Calculated properties

compound	space group	case	method	result
ilmenite CdSnO3	-	neutral Sn_Cd, 40-atom cell	r²SCAN	average outward relaxation of the first-neighbor shell around the defect 0.027 Å; maximum host-atom displacement Δr_max 0.060 Å
ScAl2Si	#123	Ge_Al, 1 in 16	GGA-PBEsol	DOS within ~0.4 eV of E_F 0.403 states/eV per atom